First-principles data

SevenNet-0 (machine-learned potential) run on Sc5Ni4Zn (P4/mmm), (110) surface, 4.5 Å film finished: E_surf = 1.06 J m⁻²
DFT-LDA run on TaTcIrAl (F-43m, #216), (110) face, 6.5 Å film (remark: doubtful: it includes the strain energy of another functional's geometry) finished: E_surf = 2.98 J m⁻²
DFT (PBEsol) run on Mg6ZnIn2 (P-62m, #189), (10-10) face, 21.0 Å film finished: E_surf = 0.70 J m⁻²
PET-MAD-S 1.6 (machine-learned potential) run on RbNaO (P4/nmm, #129), (100) face, 10.1 Å film finished: E_surf = 0.45 J m⁻²